low-cristobalite SiO2(101) (single-silanol coverage: 4.9 nm⁻²), band of the umbrella of CH3 bonded to C (mixed with the wag of CH2 bonded to C and N; 3 modes per cell) at the reacting site after the step O-H* + Hf(NEtMe)4 → O-Hf(NEtMe)3* + HNEtMe, cell area 1.6 nm²
functional: r2SCAN+rVV10
remark: such values missed their lab check in r2SCAN+rVV10; the product may have lower forms
ω_harm (lowest mode of the band): 1372 cm⁻¹
highest harmonic frequency in the band: 1395 cm⁻¹

Si(001)-(2×1) surface terminated with hydrogen except at the reaction site, band of the antisymmetric Si-H stretch of SiH3 bonded to Ge (4 modes per cell) at the reacting site after the step Si2H6(g) → SiH3* + SiH3* (at neighbouring atoms of two dimers in one row (bare Ge and bare Ge)), cell area 2.4 nm²
functional: r2SCAN+rVV10
remark: the product may have lower forms
ω_harm (lowest mode of the band): 2207 cm⁻¹
highest harmonic frequency in the band: 2222 cm⁻¹
harmonic vibrational frequency for an electric field normal to the surface: 2220 cm⁻¹
harmonic IR band position for light polarized parallel to the surface: 2213 cm⁻¹